Simulation summary

K2CoO2 (space group Cmcm, no. 63) by r2SCAN+rVV10 → magnetization M 0.0 μ_B/atom
TlBiO2 (space group P21/m) by DFT (r2SCAN) → magnetization M 0.0 μ_B/atom
Fe2HfSi (space group Fm-3m, no. 225) by DFT (r2SCAN) → magnetization M 0.0 μ_B/atom
Rb3ZrBBr10 (space group R3m) by DFT (r2SCAN) → magnetization M 0.0 μ_B/atom
RbCuZn3S4 (space group R3m, no. 160) by HSEsol → magnetization M 0.0 μ_B/atom
thallium(I) orthovanadate (space group P41, no. 76) by DFT (r2SCAN) → magnetization M 0.0 μ_B/atom
Na4TlF5 (space group R-3m, no. 166) by r2SCAN+rVV10 → magnetization M 0.0 μ_B/atom
CsRbNiO3 (space group Ama2) by DFT (r2SCAN) → magnetization M 0.0 μ_B/atom
LaCuPb (space group P63/mmc, no. 194) by DFT (r2SCAN) → magnetization M 0.0 μ_B/atom
Mg4Ni3O5(OH)2F2 (space group P3m1, no. 156) by r2SCAN+U → magnetization M 0.0 μ_B/atom
SrCuSeF (space group P4/nmm, no. 129) by HSEsol → magnetization M 0.0 μ_B/atom
Mn5Al8 (space group I4/mmm, no. 139) by DFT (r2SCAN) → magnetization M 0.4 μ_B/atom
Sr2CrMoO6 (space group C2/m, no. 12) by r2SCAN+U → magnetization M 0.0 μ_B/atom
CoPt2Zn (space group P4/mmm, no. 123) by DFT (r2SCAN) → magnetization M 0.0 μ_B/atom
Ta6SnSi2 (space group I4/mcm, no. 140) by DFT (r2SCAN) → magnetization M 0.0 μ_B/atom
CoThI6 (space group P-31c, no. 163) by r2SCAN+U (remark: the magnetic order is undecided) → magnetization M 0.0 μ_B/atom
Ta3VO6 (space group R-3, no. 148) by DFT (PBE) → magnetization M 0.1 μ_B/atom
Rb2Li3MnS4 (space group Ibam, no. 72) by DFT (r2SCAN) → magnetization M 0.0 μ_B/atom
HfTaO3N (space group Pc, no. 7) by hybrid DFT (HSE06) → magnetization M 0.0 μ_B/atom
CsRbPt (space group P63/mmc, no. 194) by DFT (PBE) → magnetization M 0.0 μ_B/atom
CaAu6Si2 (space group I4/mmm) by DFT (r2SCAN) → magnetization M 0.0 μ_B/atom
Fe3O3(BO3) (space group P63/m, no. 176) by DFT (r2SCAN) → magnetization M 0.0 μ_B/atom
RbScTiO4 (space group P21/m, no. 11) by r2SCAN+rVV10 → magnetization M 0.0 μ_B/atom
AcRu2P2 (space group I4/mmm, no. 139) by DFT (r2SCAN) → magnetization M 0.0 μ_B/atom